Simulation summary

crystal	system	functional	remark	longitudinal surface stress along the 3.08 Å edge of the surface cell (negative if compressive) [N/m]	tension-positive surface stress at right angles to the cell's 3.08 Å side [N/m]	absolute shear surface stress along the 3.08 Å lattice vector [N/m]
free-standing (110) film of 8 cation layers cut from zinc blende (F-43m) AlN	clean slab, indexed to a 4.4 × 4.4 × 4.4 Å bulk cell	r2SCAN+rVV10	not checked against measurements	-1.91	0.08	0.01